{"compound": "the gas-phase reaction RuO4 + B(OH)(OSiH3)2 → RuO3(OB(OSiH3)2)(OH)", "system": "second reactant: a molecular model of boron's hydroxyl; surface modeled: silica", "method": "ωB97M-V//ωB97X-D3(BJ)", "Eckart transmission coefficient for the highest-energy transition state at 100 °C": 1.8, "Eckart transmission coefficient for the highest-energy transition state at 200 °C": 1.5, "Eckart transmission coefficient for the highest-energy transition state at 300 °C": 1.3, "Eckart transmission coefficient for the highest-energy transition state at 400 °C": 1.2}
{"compound": "substrate-free Hf0.5Zr0.5O2 film 5 cation layers thick, cut parallel to the (210) plane of the antipolar Pbca crystal", "system": "indices in the a, b, c = 10.0, 5.2, 5.1 Å setting, Hf/Zr alternating plane by plane, adsorbate-free", "method": "one-shot HSE06 on r2SCAN+rVV10 orbitals and geometries", "remark": "not checked against measurements; the k-mesh can miss a band edge", "ionization energy (IE) on the side with the higher vacuum energy [eV]": 6.34, "ionization potential (IP) at the face with the lower vacuum level [eV]": 6.14, "electron affinity (EA) at the higher-vacuum-level face [eV]": 1.51, "electron affinity E_ea of the termination with the lower vacuum energy [eV]": 1.31, "theoretical band gap (counting any surface states) [eV]": 4.83}
{"compound": "Si(100)-2×1:Cl, with a single Cl on every dimer atom", "system": "reaction HfCl4 → HfCl4 (which only trades Cl with the surface, and is left with no bond to it), A = 1.18 nm², P = 10 Pa", "method": "transition-state theory on HSE06-D3(BJ)//r2SCAN+rVV10", "remark": "r2SCAN+rVV10 missed its lab check on sticking probabilities; a product has no bond to the surface, and might desorb", "log10 of the rate constant of the reverse reaction in s⁻¹ at 250 °C": 3.7}
{"compound": "indium phosphide", "system": "Li substitutional on In, μ_tot(q = -1) = 1 μB, μ_tot(q = -2) = 0 μB", "method": "HISS + one-dimensional multiphonon theory with HSE06 coupling", "remark": "other routes probably dominate; such values missed their lab check badly, and real capture can be far faster", "electron capture cross section by direct multiphonon emission at room temperature for the defect in charge state -1 [cm²]": 6.4e-20}
{"compound": "a-In–Ga–Zn–O with cation ratio In:Ga:Zn = 1:1:2", "system": "O atom (bonded to 2 In and 2 Zn; 2.96 Å from the defect) at an O vacancy holding two H (charge +2; as one H on metal and a hydroxyl; the missing O was bonded to 1 In, 1 Ga and 2 Zn; nearest metals In at 2.0 Å, Zn at 2.2 Å, Zn at 2.4 Å, Ga at 2.6 Å and Zn at 3.5 Å)", "method": "LAK on r2SCAN geometries", "remark": "such values missed their lab check; a learned potential made the glass; includes a lasting rearrangement of the glass", "nuclear quadrupole coupling constant C_Q of ¹⁷O [MHz]": -2.73}
{"compound": "atomic P adsorbate/Co(0001) system", "method": "r2SCAN+rVV10//rev-vdW-DF2", "remark": "the same calculation in rev-vdW-DF2 missed its lab check", "formation energy relative to PH3(g) and H2(g) [eV]": -1.22}
{"compound": "Si(001)-(2×1):H surface, apart from the reacting sites", "system": "reaction SiH3CH3(g) → SiH2CH3* + H* (dissociative adsorption) at the two atoms of one dimer (bare Ge and bare Ge), slab model with a 2.36 nm² lateral cell", "method": "transition-state theory on r2SCAN+rVV10", "remark": "this method missed its lab check on barriers", "log10 k_ads→TS (k in s⁻¹) at 800 °C": 9.8, "log10 k_ads→TS (k in s⁻¹) at 1000 °C": 10.2}
{"compound": "BaAl2Si2", "space_group": "Cmcm", "system": "at the r2SCAN equilibrium geometry, lattice constants ordered a < c < b", "method": "LAK", "areal ballistic conductance for transport normal to the (001) plane [×10¹⁵ S/m²]": 0.0804, "areal ballistic conductance for transport normal to the (100) plane [×10¹⁵ S/m²]": 0.125, "areal ballistic conductance for transport normal to the (010) plane [×10¹⁵ S/m²]": 0.112, "areal ballistic conductance for transport normal to the (110) plane [×10¹⁵ S/m²]": 0.125, "areal ballistic conductance for transport normal to the (101) plane [×10¹⁵ S/m²]": 0.120, "areal ballistic conductance for transport normal to the (011) plane [×10¹⁵ S/m²]": 0.0959}